Computed values

Q: What does HSE06 give for an O vacancy with added H and Cl near the interface of nitrided SiO2 on the polar faces of 4H-SiC (Si-face (0001) 4H-SiC/nitrided a-SiO₂ interface 1, 0.9 Å on the SiO₂ side) (remark: one site in one model; not checked against measurements)?
A: The binding energy (positive if bound) relative to a free H atom and a free Cl atom (charge 0 before and after) is 5.92 eV, the binding energy (positive if bound) relative to a free H atom and a free Cl atom (Fermi level at the VBM of 4H-SiC) is 5.43 eV, the binding energy (positive if bound) relative to a free H atom and a free Cl atom (Fermi level at mid-gap of 4H-SiC) is 5.92 eV and the binding energy (positive if bound) relative to a free H atom and a free Cl atom (Fermi level at the CBM of 4H-SiC) is 5.92 eV.